Ni2Si in Pnma, added Ru atom, having taken the site of one Ni, which it pushed off; r²SCAN; net Bader charge of ruthenium -0.47 e; Ru site moment, m(Ru) 0 Bohr magnetons; relaxation volume 21.4 Å^3; shortest Ru-Si interatomic distance 2.37 Å; shortest Ru-Ni interatomic distance 2.64 Å
(2×2)-O_hcp/Ru(0001) at θ_O = 0.25, surface Ru atom (bonded to O and 9 Ru, and to O of the adsorbate; 1.1 Å below the adsorbate-free surface's top heavy atom) beside intact adsorbed 2,2,6,6-tetramethyl-3,5-heptanedione (enol), coverage 0.57 per nm²; r²SCAN on r²SCAN+rVV10 geometries; net Bader charge of the ruthenium atom in the ground state 0.31 e; q_Bader(Ru) with the core hole (hole charge included) 0.00 e